Formula & Case & Functional & Remark & Result \\
\hline
slab model of the tetragonal Hf$_{0.5}$Zr$_{0.5}$O$_{2}$ (101) surface (P42/nmc, free-standing, 5 cation layers) & orientation referred to a 3.6 Å × 3.6 Å × 5.2 Å cell, cation planes alternately Hf and Zr, 4 surface O replaced 1:1 with NH per 45 Å² on each face & r2SCAN+rVV10 & not checked against measurements; sensitive to the arrangement of H & avg. O bond length (O CN = 4, lower-E$_{vac}$ side) 2.20 Å; mean net Bader charge of O with 4 nearest-neighbor cations at the face with the lower E$_{vac}$ -1.35 e \\
slab model of the tetragonal ZrO$_{2}$ (101) surface (P42/nmc, free-standing, 5 cation layers) & indices for (a, b, c) = (3.6, 3.6, 5.2) Å, 1 NH$_{3}$(ads) per 45 Å² on each side & r2SCAN+rVV10 & not checked against measurements & mean bond distance from surface O to its 4 nearest-neighbor cations 2.23 Å; avg. Bader charge of surface O (CN = 4) -1.34 e \\
freestanding (111)-oriented film of R3-phase HfO$_{2}$ (5 cation layers thick) & Miller indices based on a 5.1 × 5.1 × 5.1 Å unit cell, F⁻ adsorption on the positive face and F-for-O substitution on the negative face, 1 of each per 44 Å² surface cell & r2SCAN+rVV10 & not checked against measurements; it may have no barrier to the lower form; only metastable & mean d(M–O_4c) at the P⁻ surface 2.16 Å; mean net atomic charge from Bader analysis for oxygen bonded to 4 cations on the face at the negative end of the polarisation -1.33 e \\